Formula; Space group; System; Theory; Result
MgSc3Ni2 (101); P4/mmm; 9.1 Å film; r2SCAN+rVV10; vacuum work function 3.74 eV
Bi5SbSe2Te7; P1; P substituting for Se (next to 6 Bi), 1 in 4; SCAN+rVV10; substitution energy 1.63 eV
Cs2CuAuI6; I4/mmm; -; HISS; theoretical VBM–CBM gap 1.88 eV
CoGaGe; -; (110) surface slab, about 10 Å thick (on the ordered crystal's own axes), with Ni for the outermost Co; MS1; vacuum work function 4.69 eV